Simulation summary

Calculations on Na2TaNbO6 in R3 with SevenNet-l3i5 (machine-learned potential) yield a volume of 12 Å³ per atom.
With PET-MAD-S 1.6 (machine-learned potential), we obtain for HgZnSe2 in R3m a volume of 26 Å³ per atom.
With GGA-PBE, we obtain for a (001)-oriented rock-salt lanthanum monoselenide surface (18.3 Å film) a mean distance to the nearest neighbour of 2.991 Å, a distance between the film's outermost nuclei of 15.57 Å and a shortest distance between two atoms of 2.896 Å.
With GGA-PBEsol, we obtain for the Ag(Mg) defect (site 1 of 3) in Mg4H7F in Amm2 (1 in 8) a substitution energy of 3.5 eV.